compound; symmetry; functional; result
TlCu3Se2; C2/m, No. 12; r²SCAN; mean Se–neighbor distance (4 nearest neighbors) 2.463 angstrom
Zn2ZrO4; C2/m, No. 12; HSE; calculated smallest direct gap 4.685 eV